Simulation summary

HSE06 hybrid DFT predicts that Pt<sub>2</sub>AgAuGa<sub>4</sub> in Pm ((010)-plane biaxial strain: +1%) has a calculated electronic band gap of 0.0 eV. HISS predicts that Nb<sub>3</sub>Co<sub>4</sub>Ge<sub>2</sub>Si<sub>2</sub> in Immm has a calculated electronic band gap of 0.0 eV. HSE03 gives Ni<sub>4</sub>Cu<sub>5</sub>In<sub>3</sub> in P3m1 a calculated electronic band gap of 0.0 eV. In experiments on Mg2SiO4 (forsterite, Pnma) at ambient pressure, the band gap is 8.7 eV (300 K, normal-incidence specular reflectance). HSE06 hybrid DFT predicts that wadsleyite (Mg2SiO4) in Imma (at 5 GPa) has a calculated electronic band gap of 6.8 eV. HSE06+D3 predicts that CO<sub>2</sub> in R-3m has a calculated electronic band gap of 8.4 eV. PBEsol+DMFT gives NbSn in I4/mmm (+0.8% uniaxial strain along [001]) a calculated electronic band gap of 0.0 eV. HISS gives Sr<sub>4</sub>In<sub>2</sub>Zn<sub>6</sub>Sn<sub>3</sub>Ge<sub>5</sub> in Fmm2 ((001)-plane biaxial strain: +0.75%) a calculated electronic band gap of 0.0 eV. HSE06 hybrid DFT gives ThCuPO in P4/nmm ((110)-plane biaxial strain: +1%) a calculated electronic band gap of 0.0 eV.